Calculated properties

| Compound | Space group | Case | Method | Remark | Result |
|---|---|---|---|---|---|
| alpha-quartz SiO2 | P3221 | P on O's site, in its lowest form at each charge | hybrid DFT (HSE06) | the spin is unsure; not checked against measurements | relaxation volume (charge +1, Fermi level at the valence band top) 21.3 Å³; relaxation volume (charge +1, Fermi level at the conduction band bottom) 38.1 Å³ |
| amorphous InGaZnO4 (cooled at 3 K/ps) | - | Ga atom (bonded to 4 O at 1.82 to 1.85 Å), defect-free, quenched sample 3 | DFT (r2SCAN) | such values missed their lab check; a learned potential made the glass; the sign means little, as η is near 1 | quadrupole coupling C_Q of ⁷¹Ga -8.9 MHz; field-gradient asymmetry η 0.91 |